Within GGA-PBEsol, Cu incorporated on the Sn sublattice in SnGe₃Se₃Te (R3m, rhombohedral) (1 in 4) (remark: doubtful: it relaxed to a cell whose proportions differ from the given one's by over 8%) is found to have a calculated gap between filled and empty levels of 0.000 eV.
Within MACE-MPA-0 (machine-learned potential), Cu₆AsPS₄Se₄ (Amm2, orthorhombic) is found to have a formation energy of -0.2 eV/atom.
Within HSE, a (112̄0)-oriented ScAuSi surface (P6̄m2, hexagonal) (8.4 Å film) is found to have a work function of 4.2 eV.
a (112̄0)-oriented VPdS₂ surface (P6̄m2, hexagonal) (9.2 Å film) was studied in GGA-PBEsol, where its surface energy equals 1.2 J/m2.